Calculated properties

## B1 CaTe
GW (G0W0 from PBE) results
theoretical smallest direct gap: 3.977 eV